{"formula": "In", "sg": "I4/mmm, no. 139", "case": "-1.5% biaxial strain in the (100) plane", "xc": "HISS", "calculated energy gap [eV]": 0.0, "experiment": "unstrained In (I4/mmm): band gap 0 eV (a metal, no gap)"}
{"formula": "Ag6CuNiIn4", "sg": "Cm, no. 8", "xc": "r2SCAN", "highest Γ-point phonon frequency of the simulation cell [cm^-1]": 176.9, "ΔH_mix relative to Ag3CuIn2 (Amm2) and Ag3NiIn2 (Amm2) [meV per atom]": 0.717}
{"formula": "HgSiS", "sg": "Pmn2_1, no. 31", "xc": "PBEsol", "minimum optical phonon frequency ω_min at the Γ point (imaginary modes negative) [cm^-1]": 35.99}
{"formula": "K3TlBr4", "sg": "Pm-3m, no. 221", "xc": "r2SCAN", "hole effective mass (harmonic mean over directions) [mₑ]": 0.404, "isotropic shear modulus μ (Hill approximation) [GPa]": 8.08, "Young's modulus (Voigt–Reuss–Hill average) [GPa]": 20.94, "highest Γ-point phonon frequency of the simulation cell [cm^-1]": 121.3, "ΔH_mix relative to KBr (Fm-3m) and TlBr (Fm-3m) [meV per atom]": -2.340, "ν_VRH": 0.295}